Relaxed structures from a DFT study of Ni at the Σ13 (431)[-111] symmetric tilt grain boundary in fcc Cu

They can include metastable forms and reference structures, such as a clean host or a free molecule. Learned potentials proposed many of the starting structures, and made any amorphous part.

A periodic cell (Cu203Ni), relaxed in r2SCAN with the first 30 atoms held:
204
Lattice="8.2576 5.2632 0 -2.0644 10.5264 0 0 0 24.3957" pbc="T T T"
Cu -0.011 1.46 0
Cu 4.099 2.841 0
Cu 1.796 4.2 0
Cu 4.048 5.269 0
Cu 2.053 6.723 0
Cu -0.03 8.105 0
Cu 6.164 8.105 0
Cu 3.86 9.463 0
Cu -0.081 10.531 0
Cu 6.112 10.532 0
Cu 4.118 11.986 0
Cu 5.925 14.727 0
Cu 0.014 5.767 1.167
Cu 6.208 5.767 1.167
Cu 2.079 11.029 1.167
Cu 2.089 2.034 1.319
Cu 4.154 7.297 1.319
Cu 6.218 12.56 1.319
Cu -0.046 3.351 1.593
Cu 2.018 8.614 1.593
Cu 4.084 13.877 1.593
Cu -0.046 3.351 22.803
Cu 2.018 8.614 22.803
Cu 4.084 13.877 22.803
Cu 2.089 2.034 23.076
Cu 4.154 7.297 23.076
Cu 6.218 12.56 23.076
Cu 0.014 5.767 23.229
Cu 6.208 5.767 23.229
Cu 2.079 11.029 23.229
Cu 4.131 4.706 2.214
Cu 0.002 9.97 2.215
Cu 6.195 9.97 2.215
Cu 0.05 0.905 2.394
Cu 2.115 6.168 2.394
Cu 4.179 11.431 2.393
Cu 0.011 7.605 2.752
Cu 6.204 7.604 2.752
Cu 2.075 12.866 2.754
Cu 2.03 3.76 3.072
Cu 4.095 9.024 3.071
Cu 6.159 14.287 3.073
Cu 0.017 5.156 3.515
Cu 6.21 5.153 3.516
Cu 2.081 10.417 3.515
Cu 2.083 1.341 3.808
Cu 4.147 6.605 3.805
Cu 6.211 11.869 3.806
Cu -0.001 2.736 4.138
Cu 2.063 7.999 4.138
Cu 4.128 13.262 4.14
Cu 4.116 4.14 4.568
Cu -0.013 9.405 4.568
Cu 6.18 9.404 4.566
Cu 0.011 0.312 4.866
Cu 2.076 5.575 4.865
Cu 4.139 10.837 4.864
Cu 0.01 6.995 5.215
Cu 6.203 6.991 5.212
Cu 2.073 12.253 5.216
Cu 2.054 3.141 5.571
Cu 4.118 8.405 5.57
Cu 6.183 13.668 5.573
Cu -0.003 4.55 5.936
Cu 6.192 4.548 5.939
Cu 2.061 9.812 5.935
Cu 4.13 5.987 6.263
Cu -0.001 11.247 6.272
Cu 6.194 11.25 6.262
Cu 0.007 2.133 6.625
Cu 2.071 7.395 6.628
Cu 4.133 12.654 6.631
Cu 4.117 3.542 6.988
Cu -0.012 8.817 6.993
Cu 6.181 8.806 6.985
Cu 2.053 4.958 7.335
Cu 4.114 10.223 7.334
Cu 6.192 15.49 7.339
Cu 0.011 6.396 7.633
Cu 6.207 6.394 7.633
Cu 2.064 11.65 7.639
Cu 2.065 2.524 8.059
Cu 4.126 7.801 8.059
Cu 6.191 13.062 8.058
Cu -0.017 3.929 8.393
Cu 2.037 9.198 8.393
Cu 4.114 14.457 8.394
Cu 4.117 5.38 8.684
Ni -0.012 10.64 8.684
Cu 6.178 10.644 8.681
Cu 0.045 1.504 9.116
Cu 2.1 6.773 9.123
Cu 4.159 12.034 9.129
Cu 4.118 2.928 9.445
Cu -0.011 8.204 9.436
Cu 6.183 8.193 9.441
Cu 2.017 4.365 9.802
Cu 4.076 9.629 9.806
Cu 6.161 14.899 9.795
Cu 0.003 5.833 9.987
Cu 6.203 5.829 9.991
Cu 2.052 11.086 9.985
Cu 2.102 1.909 10.576
Cu 4.176 7.179 10.597
Cu 6.242 12.447 10.591
Cu -0.026 3.233 10.87
Cu 2.038 8.495 10.875
Cu 4.109 13.772 10.867
Cu 4.117 4.764 11.03
Cu -0.011 10.032 11.023
Cu 6.181 10.029 11.028
Cu 4.391 11.59 12.146
Cu 0.267 1.063 12.173
Cu 2.072 3.793 12.191
Cu 0.079 5.254 12.2
Cu 6.271 5.259 12.207
Cu 2.329 6.321 12.168
Cu 0.026 7.683 12.185
Cu 6.22 7.685 12.184
Cu 4.137 9.066 12.196
Cu 2.145 10.518 12.201
Cu 2.09 12.945 12.175
Cu 6.202 14.332 12.19
Cu 4.105 4.75 13.363
Cu -0.021 10.013 13.36
Cu 6.17 10.016 13.362
Cu -0.031 3.22 13.511
Cu 2.032 8.483 13.512
Cu 4.095 13.744 13.508
Cu 2.104 1.903 13.783
Cu 4.167 7.166 13.781
Cu 6.228 12.43 13.775
Cu -0.013 5.816 14.413
Cu 6.179 5.816 14.418
Cu 2.052 11.077 14.414
Cu 2.003 4.354 14.585
Cu 4.069 9.615 14.589
Cu 6.132 14.881 14.583
Cu 4.109 2.917 14.948
Cu -0.021 8.18 14.948
Cu 6.173 8.182 14.948
Cu 0.026 1.498 15.266
Cu 2.09 6.761 15.267
Cu 4.155 12.024 15.266
Cu 4.101 5.368 15.711
Cu -0.028 10.631 15.71
Cu 6.166 10.633 15.71
Cu -0.028 3.918 16
Cu 2.036 9.18 16.001
Cu 4.101 14.443 15.999
Cu 2.056 2.526 16.33
Cu 4.121 7.787 16.332
Cu 6.185 13.052 16.328
Cu 0.005 6.383 16.762
Cu 6.198 6.383 16.764
Cu 2.069 11.646 16.762
Cu 2.043 4.949 17.06
Cu 4.108 10.212 17.06
Cu 6.172 15.475 17.058
Cu 4.11 3.533 17.41
Cu -0.019 8.797 17.41
Cu 6.175 8.798 17.409
Cu 0.004 2.121 17.766
Cu 2.068 7.384 17.766
Cu 4.133 12.647 17.765
Cu 4.126 5.977 18.132
Cu -0.003 11.241 18.131
Cu 6.19 11.241 18.131
Cu -0.009 4.538 18.46
Cu 6.185 4.538 18.459
Cu 2.056 9.802 18.459
Cu 2.05 3.132 18.824
Cu 4.114 8.395 18.825
Cu 6.179 13.659 18.823
Cu 0.008 6.983 19.181
Cu 6.201 6.983 19.182
Cu 2.072 12.246 19.181
Cu 0.009 0.304 19.529
Cu 2.073 5.567 19.53
Cu 4.138 10.831 19.53
Cu 4.113 4.134 19.83
Cu -0.016 9.397 19.83
Cu 6.177 9.397 19.83
Cu -0.002 2.727 20.258
Cu 2.062 7.991 20.259
Cu 4.127 13.254 20.258
Cu 2.081 1.335 20.59
Cu 4.146 6.598 20.591
Cu 6.21 11.861 20.59
Cu 0.015 5.148 20.881
Cu 6.208 5.148 20.88
Cu 2.079 10.411 20.881
Cu 2.029 3.756 21.322
Cu 4.093 9.019 21.323
Cu 6.157 14.282 21.322
Cu 0.01 7.599 21.64
Cu 6.204 7.599 21.64
Cu 2.075 12.862 21.641
Cu 0.05 0.899 22.004
Cu 2.114 6.162 22.004
Cu 4.179 11.426 22.004
Cu 4.129 4.701 22.183
Cu 0 9.964 22.183
Cu 6.193 9.964 22.183

A periodic cell (Cu203Ni), relaxed in r2SCAN with the first 30 atoms held:
204
Lattice="8.2576 5.2632 0 -2.0644 10.5264 0 0 0 24.3957" pbc="T T T"
Cu -0.011 1.46 0
Cu 4.099 2.841 0
Cu 1.796 4.2 0
Cu 4.048 5.269 0
Cu 2.053 6.723 0
Cu -0.03 8.105 0
Cu 6.164 8.105 0
Cu 3.86 9.463 0
Cu -0.081 10.531 0
Cu 6.112 10.532 0
Cu 4.118 11.986 0
Cu 5.925 14.727 0
Cu 0.014 5.767 1.167
Cu 6.208 5.767 1.167
Cu 2.079 11.029 1.167
Cu 2.089 2.034 1.319
Cu 4.154 7.297 1.319
Cu 6.218 12.56 1.319
Cu -0.046 3.351 1.593
Cu 2.018 8.614 1.593
Cu 4.084 13.877 1.593
Cu -0.046 3.351 22.803
Cu 2.018 8.614 22.803
Cu 4.084 13.877 22.803
Cu 2.089 2.034 23.076
Cu 4.154 7.297 23.076
Cu 6.218 12.56 23.076
Cu 0.014 5.767 23.229
Cu 6.208 5.767 23.229
Cu 2.079 11.029 23.229
Cu 4.133 4.709 2.216
Cu 0.004 9.972 2.215
Cu 6.196 9.971 2.214
Cu 0.051 0.906 2.394
Cu 2.115 6.17 2.394
Cu 4.179 11.432 2.393
Cu 0.012 7.606 2.752
Cu 6.206 7.605 2.752
Cu 2.077 12.869 2.752
Cu 2.033 3.763 3.071
Cu 4.096 9.025 3.072
Cu 6.161 14.289 3.07
Cu 0.019 5.156 3.515
Cu 6.212 5.156 3.516
Cu 2.083 10.42 3.517
Cu 2.085 1.345 3.806
Cu 4.149 6.608 3.806
Cu 6.214 11.87 3.804
Cu 0.002 2.738 4.138
Cu 2.066 8.002 4.138
Cu 4.13 13.264 4.138
Cu 4.119 4.142 4.571
Cu -0.01 9.407 4.567
Cu 6.183 9.406 4.566
Cu 0.015 0.314 4.865
Cu 2.079 5.578 4.864
Cu 4.143 10.84 4.864
Cu 0.013 6.995 5.214
Cu 6.207 6.994 5.214
Cu 2.078 12.258 5.216
Cu 2.058 3.146 5.571
Cu 4.122 8.408 5.571
Cu 6.186 13.671 5.57
Cu 0.001 4.552 5.936
Cu 6.194 4.552 5.938
Cu 2.065 9.818 5.94
Cu 4.134 5.989 6.264
Cu 0.006 11.254 6.263
Cu 6.198 11.253 6.262
Cu 0.014 2.134 6.629
Cu 2.076 7.399 6.63
Cu 4.14 12.66 6.626
Cu 4.122 3.544 6.998
Cu -0.007 8.811 6.987
Cu 6.186 8.811 6.987
Cu 2.057 4.966 7.331
Cu 4.121 10.229 7.334
Cu 6.184 15.491 7.334
Cu 0.016 6.397 7.636
Cu 6.209 6.398 7.636
Cu 2.081 11.667 7.644
Cu 2.077 2.542 8.06
Cu 4.131 7.803 8.06
Cu 6.194 13.067 8.057
Cu -0.011 3.936 8.392
Cu 2.05 9.204 8.399
Cu 4.109 14.459 8.395
Cu 4.121 5.376 8.685
Cu -0.008 10.649 8.682
Cu 6.181 10.65 8.684
Cu 0.04 1.515 9.124
Cu 2.104 6.776 9.124
Cu 4.156 12.048 9.12
Ni 4.126 2.938 9.432
Cu -0.008 8.197 9.443
Cu 6.184 8.199 9.442
Cu 2.034 4.365 9.796
Cu 4.083 9.639 9.807
Cu 6.151 14.899 9.803
Cu 0.012 5.829 9.995
Cu 6.204 5.835 9.995
Cu 2.074 11.117 10.002
Cu 2.123 1.935 10.575
Cu 4.178 7.18 10.594
Cu 6.24 12.448 10.589
Cu -0.021 3.251 10.865
Cu 2.042 8.509 10.87
Cu 4.098 13.773 10.856
Cu 4.12 4.756 11.024
Cu -0.007 10.038 11.028
Cu 6.184 10.033 11.031
Cu 0.261 1.062 12.112
Cu 2.326 6.325 12.145
Cu 4.39 11.587 12.134
Cu 2.087 12.947 12.136
Cu 2.068 3.803 12.192
Cu 0.075 5.259 12.213
Cu 6.266 5.253 12.209
Cu 0.024 7.686 12.175
Cu 6.217 7.681 12.171
Cu 4.134 9.065 12.195
Cu 2.14 10.52 12.212
Cu 6.196 14.329 12.191
Cu 4.097 4.745 13.359
Cu -0.033 10.01 13.362
Cu 6.163 10.009 13.364
Cu -0.038 3.209 13.503
Cu 2.025 8.477 13.51
Cu 4.086 13.733 13.501
Cu 2.095 1.897 13.767
Cu 4.159 7.16 13.772
Cu 6.223 12.424 13.77
Cu -0.024 5.811 14.423
Cu 6.17 5.808 14.42
Cu 2.04 11.073 14.422
Cu 1.994 4.347 14.583
Cu 4.059 9.609 14.587
Cu 6.121 14.871 14.585
Cu 4.1 2.912 14.942
Cu -0.029 8.176 14.946
Cu 6.167 8.175 14.945
Cu 0.019 1.492 15.264
Cu 2.082 6.757 15.266
Cu 4.148 12.018 15.264
Cu 4.092 5.363 15.708
Cu -0.038 10.626 15.709
Cu 6.157 10.627 15.711
Cu -0.036 3.91 15.999
Cu 2.028 9.174 16.002
Cu 4.092 14.436 15.998
Cu 2.05 2.519 16.326
Cu 4.115 7.782 16.328
Cu 6.179 13.045 16.329
Cu -0.001 6.379 16.766
Cu 6.192 6.378 16.764
Cu 2.063 11.643 16.765
Cu 2.036 4.944 17.058
Cu 4.101 10.207 17.059
Cu 6.164 15.47 17.059
Cu 4.103 3.53 17.407
Cu -0.025 8.793 17.409
Cu 6.168 8.792 17.409
Cu -0.001 2.116 17.764
Cu 2.063 7.38 17.766
Cu 4.128 12.643 17.764
Cu 4.12 5.973 18.13
Cu -0.009 11.237 18.13
Cu 6.184 11.236 18.131
Cu -0.014 4.534 18.46
Cu 6.179 4.534 18.459
Cu 2.051 9.798 18.46
Cu 2.045 3.128 18.822
Cu 4.11 8.391 18.823
Cu 6.174 13.655 18.824
Cu 0.004 6.98 19.182
Cu 6.197 6.979 19.181
Cu 2.068 12.243 19.181
Cu 0.005 0.3 19.529
Cu 2.069 5.564 19.529
Cu 4.134 10.827 19.529
Cu 4.108 4.13 19.829
Cu -0.02 9.394 19.83
Cu 6.174 9.394 19.83
Cu -0.005 2.724 20.257
Cu 2.059 7.988 20.258
Cu 4.123 13.251 20.258
Cu 2.078 1.332 20.59
Cu 4.143 6.595 20.59
Cu 6.207 11.858 20.591
Cu 0.012 5.145 20.881
Cu 6.205 5.145 20.881
Cu 2.076 10.408 20.881
Cu 2.026 3.754 21.321
Cu 4.091 9.017 21.321
Cu 6.155 14.28 21.322
Cu 0.009 7.597 21.64
Cu 6.202 7.597 21.64
Cu 2.073 12.86 21.64
Cu 0.049 0.898 22.004
Cu 2.113 6.161 22.004
Cu 4.177 11.424 22.004
Cu 4.127 4.698 22.183
Cu -0.002 9.962 22.183
Cu 6.191 9.961 22.183

A periodic cell (Cu203Ni), relaxed in r2SCAN with the first 30 atoms held:
204
Lattice="8.2576 5.2632 0 -2.0644 10.5264 0 0 0 24.3957" pbc="T T T"
Cu -0.011 1.46 0
Cu 4.099 2.841 0
Cu 1.796 4.2 0
Cu 4.048 5.269 0
Cu 2.053 6.723 0
Cu -0.03 8.105 0
Cu 6.164 8.105 0
Cu 3.86 9.463 0
Cu -0.081 10.531 0
Cu 6.112 10.532 0
Cu 4.118 11.986 0
Cu 5.925 14.727 0
Cu 0.014 5.767 1.167
Cu 6.208 5.767 1.167
Cu 2.079 11.029 1.167
Cu 2.089 2.034 1.319
Cu 4.154 7.297 1.319
Cu 6.218 12.56 1.319
Cu -0.046 3.351 1.593
Cu 2.018 8.614 1.593
Cu 4.084 13.877 1.593
Cu -0.046 3.351 22.803
Cu 2.018 8.614 22.803
Cu 4.084 13.877 22.803
Cu 2.089 2.034 23.076
Cu 4.154 7.297 23.076
Cu 6.218 12.56 23.076
Cu 0.014 5.767 23.229
Cu 6.208 5.767 23.229
Cu 2.079 11.029 23.229
Cu 4.133 4.709 2.215
Cu 0.004 9.973 2.215
Cu 6.197 9.972 2.215
Cu 0.052 0.907 2.394
Cu 2.116 6.17 2.394
Cu 4.18 11.433 2.393
Cu 0.013 7.606 2.752
Cu 6.206 7.605 2.753
Cu 2.078 12.869 2.753
Cu 2.033 3.763 3.072
Cu 4.098 9.026 3.071
Cu 6.162 14.289 3.071
Cu 0.02 5.156 3.516
Cu 6.214 5.157 3.516
Cu 2.085 10.42 3.516
Cu 2.087 1.345 3.806
Cu 4.151 6.608 3.806
Cu 6.215 11.871 3.804
Cu 0.004 2.738 4.138
Cu 2.068 8.002 4.139
Cu 4.132 13.265 4.137
Cu 4.121 4.144 4.567
Cu -0.007 9.407 4.567
Cu 6.186 9.405 4.567
Cu 0.017 0.315 4.864
Cu 2.081 5.578 4.865
Cu 4.145 10.841 4.865
Cu 0.016 6.995 5.213
Cu 6.209 6.994 5.215
Cu 2.081 12.258 5.216
Cu 2.06 3.146 5.571
Cu 4.124 8.409 5.571
Cu 6.188 13.671 5.568
Cu 0.004 4.552 5.938
Cu 6.197 4.551 5.938
Cu 2.068 9.818 5.939
Cu 4.137 5.991 6.264
Cu 0.009 11.255 6.264
Cu 6.201 11.253 6.261
Cu 0.015 2.136 6.629
Cu 2.079 7.399 6.629
Cu 4.143 12.66 6.631
Cu 4.124 3.549 6.989
Cu -0.005 8.812 6.985
Cu 6.189 8.811 6.988
Cu 2.06 4.967 7.336
Cu 4.125 10.232 7.337
Cu 6.189 15.493 7.332
Cu 0.019 6.399 7.636
Cu 6.212 6.397 7.638
Cu 2.086 11.664 7.642
Cu 2.074 2.544 8.061
Cu 4.135 7.806 8.06
Cu 6.199 13.067 8.051
Cu -0.01 3.937 8.396
Cu 2.055 9.202 8.395
Cu 4.118 14.459 8.395
Cu 4.122 5.387 8.684
Cu -0.005 10.65 8.684
Cu 6.187 10.651 8.682
Cu 0.041 1.515 9.125
Cu 2.107 6.781 9.129
Cu 4.173 12.051 9.145
Cu -0.004 8.2 9.44
Cu 6.189 8.193 9.446
Cu 4.136 2.937 9.452
Cu 2.027 4.375 9.806
Cu 4.091 9.639 9.805
Cu 6.149 14.895 9.797
Cu 0.011 5.837 9.997
Cu 6.205 5.821 9.996
Cu 2.078 11.097 10.003
Cu 2.113 1.923 10.592
Cu 4.182 7.19 10.597
Cu 6.239 12.464 10.578
Cu -0.022 3.245 10.873
Cu 2.042 8.519 10.873
Ni 4.116 13.811 10.851
Cu 4.129 4.773 11.033
Cu -0.015 10.035 11.031
Cu 6.189 10.037 11.028
Cu 4.367 11.609 12.021
Cu 2.323 6.328 12.124
Cu 2.104 12.964 12.129
Cu 0.259 1.065 12.15
Cu 2.073 3.807 12.194
Cu 0.075 5.259 12.212
Cu 6.266 5.259 12.215
Cu 0.017 7.687 12.174
Cu 6.214 7.689 12.185
Cu 4.129 9.081 12.199
Cu 2.127 10.535 12.224
Cu 6.186 14.332 12.182
Cu 4.097 4.747 13.365
Cu -0.04 10.011 13.364
Cu 6.151 10.016 13.361
Cu -0.038 3.217 13.509
Cu 2.021 8.479 13.507
Cu 4.083 13.722 13.476
Cu 2.105 1.9 13.762
Cu 4.153 7.164 13.769
Cu 6.209 12.422 13.758
Cu -0.033 5.809 14.421
Cu 6.164 5.816 14.421
Cu 2.034 11.066 14.437
Cu 1.993 4.348 14.587
Cu 4.053 9.609 14.593
Cu 6.112 14.87 14.575
Cu 4.101 2.91 14.942
Cu -0.037 8.174 14.941
Cu 6.163 8.179 14.944
Cu 0.018 1.492 15.258
Cu 2.077 6.756 15.264
Cu 4.142 12.022 15.267
Cu 4.088 5.364 15.71
Cu -0.045 10.623 15.711
Cu 6.15 10.629 15.708
Cu -0.038 3.911 16
Cu 2.021 9.168 16.004
Cu 4.088 14.436 15.991
Cu 2.048 2.518 16.325
Cu 4.111 7.782 16.33
Cu 6.174 13.046 16.323
Cu -0.005 6.379 16.765
Cu 6.189 6.38 16.764
Cu 2.058 11.642 16.77
Cu 2.033 4.944 17.06
Cu 4.096 10.208 17.061
Cu 6.159 15.469 17.055
Cu 4.102 3.53 17.407
Cu -0.03 8.791 17.409
Cu 6.165 8.794 17.407
Cu -0.004 2.116 17.762
Cu 2.06 7.378 17.767
Cu 4.125 12.645 17.766
Cu 4.118 5.973 18.131
Cu -0.013 11.235 18.131
Cu 6.181 11.237 18.129
Cu -0.016 4.534 18.46
Cu 6.176 4.535 18.457
Cu 2.047 9.796 18.461
Cu 2.043 3.127 18.821
Cu 4.108 8.392 18.824
Cu 6.171 13.655 18.822
Cu 0.001 6.979 19.182
Cu 6.194 6.981 19.18
Cu 2.066 12.243 19.183
Cu 0.002 0.3 19.527
Cu 2.067 5.563 19.53
Cu 4.131 10.828 19.53
Cu 4.107 4.13 19.83
Cu -0.023 9.393 19.83
Cu 6.171 9.395 19.829
Cu -0.006 2.724 20.257
Cu 2.058 7.987 20.258
Cu 4.122 13.252 20.258
Cu 2.076 1.331 20.59
Cu 4.141 6.595 20.591
Cu 6.206 11.858 20.59
Cu 0.011 5.144 20.881
Cu 6.204 5.146 20.88
Cu 2.075 10.408 20.881
Cu 2.025 3.753 21.321
Cu 4.089 9.017 21.322
Cu 6.154 14.28 21.32
Cu 0.008 7.596 21.64
Cu 6.202 7.597 21.64
Cu 2.073 12.86 21.64
Cu 0.048 0.898 22.004
Cu 2.113 6.16 22.005
Cu 4.177 11.424 22.005
Cu 4.126 4.698 22.184
Cu -0.003 9.96 22.184
Cu 6.19 9.961 22.183

A periodic cell (Cu203Ni), relaxed in r2SCAN with the first 30 atoms held:
204
Lattice="8.2576 5.2632 0 -2.0644 10.5264 0 0 0 24.3957" pbc="T T T"
Cu -0.011 1.46 0
Cu 4.099 2.841 0
Cu 1.796 4.2 0
Cu 4.048 5.269 0
Cu 2.053 6.723 0
Cu -0.03 8.105 0
Cu 6.164 8.105 0
Cu 3.86 9.463 0
Cu -0.081 10.531 0
Cu 6.112 10.532 0
Cu 4.118 11.986 0
Cu 5.925 14.727 0
Cu 0.014 5.767 1.167
Cu 6.208 5.767 1.167
Cu 2.079 11.029 1.167
Cu 2.089 2.034 1.319
Cu 4.154 7.297 1.319
Cu 6.218 12.56 1.319
Cu -0.046 3.351 1.593
Cu 2.018 8.614 1.593
Cu 4.084 13.877 1.593
Cu -0.046 3.351 22.803
Cu 2.018 8.614 22.803
Cu 4.084 13.877 22.803
Cu 2.089 2.034 23.076
Cu 4.154 7.297 23.076
Cu 6.218 12.56 23.076
Cu 0.014 5.767 23.229
Cu 6.208 5.767 23.229
Cu 2.079 11.029 23.229
Cu 4.133 4.709 2.215
Cu 0.004 9.971 2.215
Cu 6.198 9.973 2.216
Cu 0.052 0.907 2.394
Cu 2.116 6.17 2.394
Cu 4.18 11.432 2.393
Cu 0.013 7.605 2.754
Cu 6.207 7.605 2.753
Cu 2.077 12.868 2.752
Cu 2.033 3.763 3.07
Cu 4.097 9.025 3.071
Cu 6.162 14.289 3.07
Cu 0.021 5.156 3.517
Cu 6.213 5.156 3.515
Cu 2.085 10.419 3.517
Cu 2.086 1.345 3.805
Cu 4.151 6.607 3.806
Cu 6.215 11.872 3.806
Cu 0.003 2.738 4.139
Cu 2.067 8 4.14
Cu 4.132 13.264 4.136
Cu 4.12 4.142 4.565
Cu -0.008 9.407 4.568
Cu 6.185 9.406 4.568
Cu 0.016 0.314 4.865
Cu 2.081 5.576 4.867
Cu 4.146 10.839 4.864
Cu 0.016 6.994 5.216
Cu 6.208 6.994 5.214
Cu 2.079 12.257 5.213
Cu 2.059 3.144 5.571
Cu 4.124 8.407 5.572
Cu 6.189 13.672 5.569
Cu 0.004 4.553 5.939
Cu 6.196 4.551 5.936
Cu 2.068 9.814 5.938
Cu 4.136 5.988 6.264
Cu 0.008 11.256 6.265
Cu 6.202 11.253 6.263
Cu 0.014 2.134 6.631
Cu 2.079 7.394 6.633
Cu 4.142 12.66 6.626
Cu 4.124 3.546 6.983
Cu -0.004 8.809 6.987
Cu 6.191 8.81 6.989
Cu 2.059 4.963 7.341
Cu 4.127 10.228 7.333
Cu 6.189 15.493 7.334
Cu 0.021 6.397 7.641
Cu 6.21 6.395 7.636
Cu 2.084 11.661 7.636
Cu 2.07 2.552 8.066
Cu 4.135 7.802 8.059
Cu 6.199 13.067 8.056
Cu 0 3.937 8.398
Cu 2.055 9.196 8.394
Cu 4.117 14.459 8.391
Cu 4.114 5.377 8.686
Cu -0.005 10.65 8.682
Cu 6.196 10.65 8.685
Cu 0.041 1.514 9.128
Cu 2.111 6.763 9.137
Cu 4.171 12.041 9.123
Cu 4.117 2.938 9.439
Cu -0.003 8.193 9.443
Cu 6.195 8.198 9.442
Ni 2.033 4.366 9.799
Cu 4.094 9.637 9.801
Cu 6.154 14.897 9.801
Cu 0.032 5.822 10.005
Cu 6.204 5.829 9.992
Cu 2.078 11.099 9.998
Cu 2.117 1.935 10.579
Cu 4.191 7.189 10.588
Cu 6.248 12.448 10.589
Cu -0.005 3.265 10.859
Cu 2.047 8.518 10.86
Cu 4.104 13.773 10.868
Cu 4.111 4.768 11.024
Cu -0.008 10.039 11.029
Cu 6.188 10.036 11.032
Cu 0.259 1.067 12.112
Cu 2.313 6.317 12.056
Cu 4.389 11.59 12.134
Cu 2.07 3.807 12.182
Cu 0.072 5.26 12.225
Cu 6.262 5.262 12.21
Cu 0.021 7.688 12.167
Cu 6.225 7.69 12.163
Cu 4.137 9.068 12.192
Cu 2.141 10.518 12.215
Cu 2.087 12.945 12.175
Cu 6.196 14.335 12.193
Cu 4.091 4.746 13.357
Cu -0.033 10.013 13.362
Cu 6.16 10.014 13.366
Cu -0.041 3.209 13.504
Cu 2.023 8.46 13.495
Cu 4.088 13.741 13.505
Cu 2.092 1.902 13.77
Cu 4.151 7.156 13.758
Cu 6.224 12.428 13.769
Cu -0.03 5.811 14.432
Cu 6.163 5.808 14.422
Cu 2.036 11.075 14.421
Cu 1.989 4.345 14.583
Cu 4.053 9.608 14.583
Cu 6.121 14.873 14.587
Cu 4.099 2.915 14.943
Cu -0.028 8.178 14.944
Cu 6.16 8.174 14.941
Cu 0.014 1.492 15.265
Cu 2.08 6.755 15.267
Cu 4.146 12.019 15.262
Cu 4.087 5.363 15.706
Cu -0.039 10.628 15.71
Cu 6.151 10.626 15.713
Cu -0.04 3.909 16
Cu 2.027 9.174 15.996
Cu 4.091 14.437 16.001
Cu 2.047 2.519 16.328
Cu 4.112 7.782 16.325
Cu 6.178 13.045 16.327
Cu -0.004 6.381 16.769
Cu 6.189 6.379 16.764
Cu 2.061 11.644 16.764
Cu 2.033 4.944 17.059
Cu 4.097 10.206 17.059
Cu 6.163 15.47 17.06
Cu 4.102 3.531 17.408
Cu -0.027 8.794 17.408
Cu 6.165 8.792 17.408
Cu -0.003 2.117 17.765
Cu 2.061 7.381 17.764
Cu 4.126 12.643 17.764
Cu 4.118 5.974 18.129
Cu -0.01 11.237 18.131
Cu 6.182 11.236 18.132
Cu -0.016 4.534 18.46
Cu 6.177 4.535 18.459
Cu 2.048 9.799 18.458
Cu 2.044 3.129 18.823
Cu 4.108 8.391 18.823
Cu 6.173 13.654 18.823
Cu 0.002 6.98 19.183
Cu 6.195 6.979 19.181
Cu 2.067 12.244 19.182
Cu 0.004 0.301 19.529
Cu 2.068 5.565 19.529
Cu 4.132 10.827 19.529
Cu 4.107 4.131 19.83
Cu -0.022 9.394 19.83
Cu 6.171 9.393 19.83
Cu -0.006 2.725 20.258
Cu 2.059 7.989 20.257
Cu 4.123 13.251 20.257
Cu 2.078 1.332 20.591
Cu 4.142 6.595 20.59
Cu 6.206 11.858 20.591
Cu 0.011 5.145 20.881
Cu 6.205 5.145 20.881
Cu 2.076 10.409 20.881
Cu 2.026 3.754 21.321
Cu 4.09 9.017 21.321
Cu 6.154 14.28 21.321
Cu 0.009 7.597 21.641
Cu 6.202 7.597 21.64
Cu 2.073 12.86 21.641
Cu 0.048 0.898 22.004
Cu 2.113 6.162 22.004
Cu 4.177 11.425 22.004
Cu 4.126 4.698 22.183
Cu -0.003 9.961 22.183
Cu 6.191 9.961 22.183
